According to r²SCANh, pyrite-type RuSe2 has a theoretical band gap of 1.2 eV. In experiments on RuSe2 (Pa-3), the optical gap is 1.0 eV (300 K, direct).

According to HSE06, CuBeGaSe3 [Cc] has a theoretical band gap of 1.9 eV.

According to HSE06, monoclinic BaBiO3 [C2/m] has a theoretical band gap of 0.7 eV.

At the HSE06 level, YAlS3 [Ama2] shows a theoretical band gap of 3.3 eV.

According to r2SCAN, NbRuSi [Ima2] has a theoretical band gap of 0.0 eV. As measured, NbRuSi (Ima2) has a band gap of 0 eV (TiFeSi type, oI36, a metal, no gap).

At the TASK level, olivine-type Mg2SnS4 shows a theoretical band gap of 3.2 eV. In the lab, it shows a band gap of 2.05 eV (orthorhombic, approximate).

According to r2SCAN, Y3Os [Pnma] has a theoretical band gap of 0.0 eV.

At the HSE06 level, Ca2SnCl6 [P-31m] shows a theoretical band gap of 4.5 eV.

At the HSE06 level, Sr4SeS3 [C2/m] shows a theoretical band gap of 3.3 eV.

According to vdW-DF-cx, Ac6PtTe5 [C2/m] has a theoretical band gap of 0.0 eV.

At the r2SCAN level, Ti2SiC [P63/mmc] shows a theoretical band gap of 0.0 eV.

According to HSE06, CaSO4·2H2O [C2/c] has a theoretical band gap of 7.9 eV.

At the r2SCAN level, TcNi [I4_1/amd] shows a theoretical band gap of 0.0 eV.

At the an optimally tuned hybrid with spin-orbit coupling level, bixbyite In2O3 [Ia-3] shows a theoretical band gap of 3.1 eV. Experiment gives it a band gap of 2.6 eV (298 K, indirect).

At the HSE06 level, Sc3HgN [Pm-3m] shows a theoretical band gap of 0.0 eV.

According to r²SCAN+rVV10, FeC2O4·2H2O [C2/c] has a theoretical band gap of 0.7 eV.